When beta-GaSe (space group P63/mmc, No. 194) (ε_biax = +2.4% in the (0001) plane, all other strains zero) is calculated with PBE+D3(BJ), the lowest optical phonon at the zone centre (negative if imaginary) is 10.97 cm⁻¹.
We ran GGA-PBE on tetragonal IrPtAl2 (space group P4/mmm, No. 123) ((001) plane strained biaxially by +3%) and found that its lowest optical phonon at the zone centre (negative if imaginary) is 55.16 cm⁻¹.